An H atom (neighbours Ga at 1.68 Å (which has 4 O), Zn at 1.97 Å (2 O); nearest O at 2.55 and 2.59 Å) at an O vacancy holding one H (charge -1; as H on metal; the missing O was bonded to 1 In, 1 Ga and 1 Zn; nearest metals Zn at 1.5 Å, Ga at 1.9 Å, In at 2.2 Å, Zn at 2.7 Å and In at 3.1 Å) in a-InGaZnO4 (low density, 5.24 g/cc) was studied in HSE06 on r2SCAN geometries (remark: such values missed their lab check, which had only other elements; a learned potential made the glass; metals trap two of the electrons, and in HSE06 such forms are almost never as stable as charge +1), where its C_Q(²H) equals 0.053 MHz and its asymmetry parameter of the nuclear quadrupole interaction equals 0.24.